Calculated properties

We ran r2SCAN with HSE06 band edges on O_F in Ag2PO3F (silver monofluorophosphate) (space group C2/c, no. 15) (growth conditions most conducive to defect formation) (remark: further charges may be stable) and found that its E_form (EF at midgap) is 0.51 eV.

When the (110) surface plane of Ni2SiO4 (nickel orthosilicate) (space group Fd-3m, no. 227) (terminated by half a plane of NiO2 over NiSiO2) is calculated with r2SCAN+U, the local magnetic moment of the topmost Ni atoms is 1.61 μB.